DFT results

## low-density a-InGaZnO4 (ρ = 5.53 g/cm³), O atom (of a hydroxyl; neighbours Ga at 1.88 Å (which has 4 O), In at 2.18 Å (5 O); H at 0.988 Å; 0.99 Å from the defect) at interstitial H (charge +1; as a hydroxyl; nearest metals Ga at 2.3 Å, In at 2.8 Å, In at 2.9 Å, In at 3.2 Å and In at 3.3 Å)
HSE06 on r2SCAN geometries results
remark: such values missed their lab check; a learned potential made the glass
¹⁷O quadrupole coupling C_Q (eQV_zz/h): 7.48 MHz
η (EFG): 0.42